Calculated properties

crystal  space group  system  theory  result
GeSi  P$\bar{3}$m1, trigonal  -1.2% biaxial strain in the (0001) plane  PET-OMat-S (machine-learned potential)  energy relative to the unstrained cell 3.501 meV/atom; mean in-plane stress, positive in tension -2.154 GPa
Cr$_{3}$Li$_{2}$O$_{8}$S  R$\bar{3}$m, rhombohedral  -  GGA-PBEsol  volume 9.8 Å³/atom
GaN$_{6}$Sc$_{5}$  P$\bar{6}$m2, hexagonal  +3% uniaxial strain along [0001]  GGA-PBEsol  volume 13.0 Å³/atom
YSc2InN4  Pmm2  +2% biaxial strain in the (001) plane  WC  calculated smallest direct gap 0.623 eV
rhombohedral Bi2SSeTe  R3m, #160  R3m order with 50% unlike pairs  PBE+D3(BJ)  density 7.522 g/cm³; mean distance to the nearest neighbour 2.916 Å; lattice constant a 8.342 Å; lattice constant c 28.86 Å
rhombohedral AlBiFe2O6  R3, #146  +1.5% uniaxial strain along [0001], other dimensions held  SCAN  magnetic moment 0.00 μB/atom
YSiGeNbO8  I-4m2  -  DFT-LDA  elastic Debye temperature 635.4 K
Co$_{4}$Fe$_{5}$Pt  P4/mmm, tetragonal  -  GGA-PBE  calculated band gap 0.00 eV